First-principles data

ordered W₀.₇₅Mo₀.₂₅Ge₀.₅Si₁.₅ (space group #12) was studied in r²SCAN, where its electronic DOS in a window of about ±0.4 eV centered on the Fermi energy equals 0.120 states/eV per atom.
Pb substituting for Ir in TaIrSi (space group Pnma) (1 in 8) was studied in vdW-DF3-opt1, where its electronic DOS in a window of about ±0.4 eV centered on the Fermi energy equals 0.448 states/eV per atom.
A Ge-for-Al substitution (site 4 of 6) in Al₆P₃AsSb₂ (space group #156) (substitution level 1/18) was studied in PBE0 (remark: doubtful), where its total magnetic moment per cell equals 1 Bohr magnetons.
Within HSE, an Au-for-Ru substitution (next to 6 Ru and 8 V) in V₂Ru₃Zn (space group #123) (substitution level 1/12) is found to have an electronic DOS in a window of about ±0.4 eV centered on the Fermi energy of 0.282 states/eV per atom.